{"formula": "TiN(111) with a full O layer on the sites of the next N layer and one third of the O terminated by H, versus amorphous SiO₂ (4.1 OH/nm²)", "case": "initial uptake of Mo(CO)6 with no inhibitor, precursor at 10 Pa", "xc": "transition-state theory on rev-vdW-DF2//r2SCAN+rVV10 (no better than guessing on published processes)", "remark": "this method missed its lab check on sticking probabilities; first steps on ideal surfaces, not a film's selectivity; one patch of a glass that a learned potential made; the slab has a lower form; this approach missed its lab check on selectivity; uptake on oxidised TiN may be too low", "log₁₀(r(oxidised TiN)/r(SiO₂)), T = 150 °C": -4.0, "log₁₀(r(oxidised TiN)/r(SiO₂)), T = 250 °C": -3.1, "log₁₀(r(oxidised TiN)/r(SiO₂)), T = 350 °C": -2.5}